* hexagonal GaIrSc (P-6m2): HSE elastic constant C13 62.69 GPa, elastic constant C33 225.8 GPa, elastic constant C44 36.43 GPa, Poisson's ratio (Hill average) 0.341, longitudinal speed of sound in a polycrystal 4.718 km/s, transverse speed of sound in a polycrystal 2.316 km/s
* tetragonal AlGaSc (I4/mmm): GGA-PBEsol volume 17.9 Å³/atom
* tetragonal CsLiSe (P4/nmm): GGA-PBEsol volume 28.1 Å³/atom
* triclinic CrTi5 (P-1): r²SCAN energy of formation 0.11 eV/atom